{"formula": "triclinic HZO", "sg": "P-1, #2", "case": "Bi_{Hf}, alloy with ordered site occupancies", "xc": "HSE06 hybrid DFT", "remark": "spin-orbit coupling matters here, and is left out; the host's gap may be too narrow; this method missed its lab check", "transition level above valence band (+1/-1) [eV]": 2.01, "transition level below conduction band (+1/-1) [eV]": 3.44}